{"formula": "WBr5 adsorbed on Si-terminated tetragonal WSi2(112) precovered with 5.6 I per nm²", "case": "1.24 nm² cell", "xc": "rev-vdW-DF2", "remark": "the surface itself rearranges; the layer has a lower arrangement that the search missed; may include a further rebuilding of the surface", "longest intra-adsorbate W-Br bond length [angstrom]": 2.48}